crystal	symmetry	case	method	remark	result
amorphous Al2O3 surface with an OH density of 7.2 nm⁻²	-	reaction O-H* + Mo(MeCp)(CO)2(NO) → O-Mo(CO)2(NO)* + MeCpH (Mo(MeCp)(CO)2(NO) = dicarbonyl(methylcyclopentadienyl)(nitrosyl)molybdenum) at a full inhibitor layer of (dimethylamino)trimethylsilane (bound by SiMe3(NMe2) + H* → SiC3H9* + C2H7N; 2.7 per nm²), 1.11 nm² cell, gas at 10 Pa	transition-state theory on HSE06-D3(BJ)//r2SCAN+rVV10	not checked against measurements; from a constrained structure, not a true saddle; one patch of a glass that a learned potential made; the slab has a lower form; with estimated vibrations	Arrhenius activation energy of the reaction from the adsorbed state at 250 °C 2.65 eV; lg(k/s⁻¹) for the reaction starting from the adsorbed state, 250 °C -13.8; log10 k_r (reverse reaction, k_r in s⁻¹) at 250 °C 13.0; log10 of the reactive sticking coefficient at 250 °C -25.0
aqueous-phase, H2PO4⁻-mediated Si–N hydrolysis of the SiN_x cluster model Si(OH)3-NH2	-	3 further explicit waters, etchant at 1 mol/L, associative path	LC-ωPBE-D3(BJ)/SMD//B3LYP-D4	this method missed its lab check; the change with temperature is unreliable; ωB97M-V's Si-N barriers are far below those from measured etch rates	decadic logarithm of the Eyring–Polanyi rate per bond in s⁻¹ at 80 °C with etchant at 1 mol dm⁻³ 8.6; decadic logarithm of the Eyring–Polanyi rate per bond in s⁻¹ at 160 °C with etchant at 1 mol dm⁻³ 7.6
amorphous In-Ga oxide (In:Ga = 3:1)	-	O atom (bonded to 1 In and 2 Ga; 3.45 Å from the defect) at interstitial H (charge -1; as H on metal; nearest metals In at 1.8 Å, In at 2.0 Å, Ga at 2.8 Å, In at 3.0 Å and Ga at 3.7 Å)	r²SCAN	such values missed their lab check; a learned potential made the glass; usually not the lowest form at this charge	oxygen-17 quadrupolar coupling C_Q 4.91 MHz; asymmetry parameter η of the electric field gradient tensor 0.20
zinc-blende gallium antimonide	F-43m	B on the Ga site, neutral, 1e20 defects/cm³	HSE06 (partly with r2SCAN force constants) + T-matrix and Boltzmann transport	the same calculation in r2SCAN missed its lab check	lattice contribution to thermal conductivity at 300 K including boundary scattering with L_b = 20 nm 3.99 W/mK; lattice contribution to thermal conductivity at 300 K including boundary scattering with L_b = 100 nm 8.58 W/mK; lattice contribution to thermal conductivity at 300 K including boundary scattering with L_b = 1000 nm 17.8 W/mK
diamond-cubic germanium	Fd-3m	substitutional Ta, in its lowest form at each charge	DD-r2SCAN	-	(0/-) level relative to the valence band maximum 0.23 eV; pressure coefficient of the (0/-1) charge transition level with respect to the valence band edge 4 meV/GPa; linear pressure coefficient of E_CBM − ε(0/-1) 45 meV/GPa
InGaZnO4 (R3m) with Sb on 11.1% of the Zn sites (1.4×10²¹ cm⁻³)	-	crystal with Ga and Zn in separate layers, periodic array of neutral dopants, at the undoped r2SCAN lattice, no spin-orbit coupling	LAK on r2SCAN geometries	not checked against measurements; one dopant per cell can't show mixed charge states	ratio of free-electron concentration to dopant concentration 1
a free-standing (101) film of 6 cation layers cut from tetragonal (P42/nmc) ZrO2	-	indexed on a 3.6 × 3.6 × 5.2 Å cell, bare	one-shot HSE06 on r2SCAN+rVV10 orbitals and geometries	not checked against measurements; the k-mesh can miss a band edge	energy from the valence band maximum to the vacuum level (average of both surfaces) 7.88 eV; mean of the top- and bottom-surface EAs 2.45 eV; calculated VBM–CBM gap (counting any surface states) 5.4 eV
SiH4(ads) → SiH3(ads) + H(ads) on acetylacetonate-covered Rh(111) (1.9 ligands/nm²)	-	1.57 nm² cell, acac: acetylacetonate	r2SCAN+rVV10//rev-vdW-DF2	the same calculation in rev-vdW-DF2 missed its lab check on clean surfaces' barriers; an adsorbed state may be short-lived; the saddle is mainly another motion than the bond's breaking; the slab's lower magnetic state isn't used; the top lies below the separated reactants or products	activation barrier for the back reaction starting from separately adsorbed products 2.32 eV
antisite silicon on the nickel sublattice of NiSi at 0.1 Å depth from the Ni/Si-terminated (010) surface	-	axes b < a < c	rev-vdW-DF2	this method missed its lab check on pure metals	substitution energy of Si for Ni relative to solid Si and ferromagnetic bulk Ni 0.78 eV; E_segr from a like site at 5.0 Å depth to this site (negative if exothermic) -1.81 eV
bare WZ ZnO (10-10) surface	-	etch step CF4(g) → CF3 (on 1 O) + F (on 2 Zn) (CF4 breaking its C-F bond), 1.34 nm² cell	r2SCAN+rVV10	not checked against measurements	ΔE_ads prior to reaction (< 0 when bound) -0.34 eV; E_rxn (product minus isolated reactants) -1.71 eV
an isolated pair of neutral La and Ta atoms	-	lowest electronic state found, classical scattering by the repulsive part of the potential, by centre-of-mass energy	scalar-relativistic MP2	not checked against measurements; far from CCSD(T), as second order isn't enough	transport cross-section σ_tr at E = 100 eV 5.57 Å²; transport cross-section σ_tr at E = 300 eV 3.69 Å²; transport cross-section σ_tr at E = 1000 eV 2.15 Å²
bare platinum(111) versus amorphous SiO2, OH coverage 4.1 nm⁻²	-	initial uptake of bis(ethylbenzene)molybdenum with no inhibitor, precursor at 10 Pa	transition-state theory on rev-vdW-DF2//r2SCAN+rVV10 (no better than guessing on published processes)	this method missed its lab check on sticking probabilities; first steps on ideal surfaces, not a film's selectivity; one patch of a glass that a learned potential made; the limits are for a further step that takes 1 s or no time; the slab has a lower form; this approach missed its lab check on selectivity; uptake on Pt(111) may be too high; uptake on SiO2 is rough	lower limit of log_10[R_uptake(Pt(111))/R_uptake(SiO2)] at 150 °C 6.5; lower limit of log_10[R_uptake(Pt(111))/R_uptake(SiO2)] at 250 °C 6.4; lower limit of log_10[R_uptake(Pt(111))/R_uptake(SiO2)] at 350 °C 6.3; upper estimate of log10 of the uptake rate on Pt(111) relative to SiO2 at 150 °C 8.9; upper estimate of log10 of the uptake rate on Pt(111) relative to SiO2 at 250 °C 10.9; upper estimate of log10 of the uptake rate on Pt(111) relative to SiO2 at 350 °C 12.3